[PBEsol] pristine Mo(110) slab, band of the symmetric Mo-C stretch of CH2 bonded to C and two Mo (mixed with the skeletal bend at CH2 bonded to C and three Mo; one mode per cell) at the reacting site after the step Et* → CH2=CH2* + H* (earlier: Et is adsorbed alone), 1.1 nm² cell (remark: not checked against measurements; the product may have lower forms): integrated IR absorption intensity per cell, polarised along the surface normal = 0.0 km/mol
[r2SCAN+rVV10] free-standing GeO2(101) thin film (rutile, P42/mnm, 6 cation layers), 2×1 cell, with 2 × (O replaced by NH) on each face per 46 Å² cell (remark: not checked against measurements; sensitive to the arrangement of H; the k-mesh can miss a band edge): depth of the bulk conduction band minimum below the mean vacuum level of the two faces = 4.86 eV
[DD-PBE0 on HSE06 geometries] diamond cubic elemental silicon, (Pt_Si + Bi_Si) complex, charge 0, spin 1/2, about Cs symmetry, nucleus: Si with 4 Si at 2.35 to 2.36 Å, 5.6 Å from the atom with the most spin (remark: the ground state is unsure; the isotropic part lacks core polarization): A_iso(²⁹Si) = -26.8 MHz, anisotropic HF interaction constant b for ²⁹Si (defined by A∥ = a + 2b) = -3.85 MHz
[r2SCAN molecular dynamics] bare anatase TiO2(001), recoil ejection of O from the surface, kick along the outward normal to the O atom, which has 2 O-Ti bonds to the surface and lies 0.01 Å below the highest atom, 1.28 nm² cell at 0 K (remark: not checked against measurements): Eth for recoil ejection = 9.92 eV, recoil threshold in units of the frozen-atom removal energy = 1.14
[LAK on r2SCAN geometries] amorphous oxide of Ga and Zn in the atomic ratio 2:1, H atom (neighbours Ga at 1.62 Å (which has 3 O), Zn at 1.88 Å (3 O); nearest O at 2.55 and 2.72 Å) at an O vacancy holding one H (charge 0; as H on metal; the missing O was bonded to 2 Ga and 1 Zn; nearest metals Ga at 1.7 Å, Ga at 1.9 Å, Zn at 2.0 Å, Zn at 3.1 Å and Ga at 3.3 Å) (remark: a learned potential made the glass; it may ionize in a larger cell; this form is never the stable one in HSE06): spin-up minus spin-down s-electron count in the atomic PAW sphere = 0.024 electrons
[HSE06 on r2SCAN+rVV10 geometries] a free-standing (100) film of 6 cation layers cut from cubic (Fm-3m) ZrO2, with 1 H2O taken up on each face per 26 Å² cell (remark: not checked against measurements; the film left that phase as it relaxed, and what it became depends on the search): slab energy in excess of the bulk crystal and free H2O at 0 K, divided by the total area of both surfaces = 0.025 J/m^2, energy with respect to the bulk monoclinic (P21/c) phase and isolated H2O at 0 K = 176.7 meV per cation
[PBEsol] lone Rh adatom on an octahedrally coordinated (1T) ZrS2 monolayer (remark: the same calculation in r2SCAN+rVV10 missed its lab check on barriers): lowest hopping diffusion barrier = 1.094 eV
[DD-PBE0 on HSE06 geometries] α-aluminium oxide, (Zn_Al + C_Al) complex, charge +2, spin 1, about C1 symmetry, nucleus: C with 3 O at 1.28 to 1.30 Å, part of the defect, 2.81 Å from the atom with the most spin: ¹³C Fermi contact term a = -0.05 MHz, axial component b of the carbon-13 hyperfine tensor (A∥ = a + 2b) = 0.55 MHz, ∫(ρ↑ − ρ↓) dV over the atom's Voronoi cell = 0.001 electrons
[r²SCAN] amorphous oxide of In and Zn in the atomic ratio 1:3, In atom (bonded to 5 O; 3.41 Å from the defect) at two interstitial H from a split H2 (charge 0; as one H on metal and a hydroxyl; the metals nearest to either H are Zn at 1.6 Å, Zn at 1.7 Å, Zn at 2.5 Å, Zn at 2.5 Å and In at 2.7 Å) (remark: not checked against measurements; a learned potential made the glass; includes a lasting rearrangement of the glass; with the core hole its sign may differ): initial-state In 1s binding energy relative to the average for indium in the defect-free film = 0.05 eV, ΔEB(In 1s, initial state) with respect to the same site in the defect-free cell = -0.13 eV
[HSE06] 2H-aluminium nitride, (H_i + Zn_Al) complex, charge -1, spin 1/2, about Cs symmetry, nucleus: Zn with 4 N at 2.01 to 2.04 Å, part of the defect, 2.37 Å from the atom with the most spin (remark: this charge is never the stable one; the isotropic part lacks core polarization): ⁶⁷Zn A-tensor principal value closest to zero = 2.49 MHz, ⁶⁷Zn principal hyperfine coupling constant (intermediate in magnitude) = 2.53 MHz, largest-magnitude principal value of the ⁶⁷Zn hyperfine tensor = 3.37 MHz
[rev-vdW-DF2] alpha-cristobalite SiO2 (101) surface carrying 4.9 × 10¹⁴ single silanols/cm², band of the antisymmetric Ru-C stretch of C bonded to O and Ru (one mode per cell) at the reacting site after the step O-Ru(C5H5)(CO)2* + H2O → O-Ru(OH)(CO)2* + CpH (earlier: RuCpEt(CO)2 binds at O-H and loses Et as C2H6), 1.6 nm² cell (remark: not checked against measurements; the product may have lower forms; less sure, as it couples to atoms that were held): integrated IR absorption intensity per cell, polarised along the surface normal = 0.0 km/mol
[PBE0-D3(BJ)//ωB97X-D3(BJ)] the product complex of the gas-phase ligand exchange Pt(CH3)2(CO)2 + AlH3 → PtH(CH3)(CO)2 + AlH2(CH3), singlet (remark: not checked against measurements): H − H(separated reactants) at 298 K = -91.1 kJ mol⁻¹
[PBEsol] pristine Al(111) slab, band of the Al-Mo stretch of Mo bonded to three Al, two Cl and two O (mixed with the motion of the slab's own bonds; one mode per cell) at the reacting site after the step MoO2Cl2 → MoO2Cl* + Cl*, 1.1 nm² cell (remark: such values missed their lab check in r2SCAN+rVV10; the product may have lower forms; less sure, as it couples to atoms that were held): ω_harm = 337 cm^-1
[RPBE//r2SCAN+rVV10] Nb(110) + 1.1 F/nm² (adsorbed on the bare surface), reaction HF(g) → F(surface) + 1/2 H2(g), 0.92 nm² cell (remark: r2SCAN+rVV10 missed its lab check): average reaction energy from zero to this coverage = -1.62 eV
[r2SCAN+rVV10] polar orthorhombic (Pca21) HfO2 with La on 6.25% of the cation sites and compensating vacancies on 1.56% of the O sites, clamped to the polar phase's (001) plane at +3% biaxial strain, in its own lowest orientation, one quasi-random Hf30La2O63 cell (remark: not checked against measurements): calculated bandgap energy (counting any defect levels) = 4.06 eV
[r2SCAN on PBEsol geometries] titanium disilicide (Fddd), randomly distributed Mo_Ti substitutional defects, 11.9 per 100 lattice sites, or 36% of the Ti sites: N(EF) = 0.33 states/(eV atom)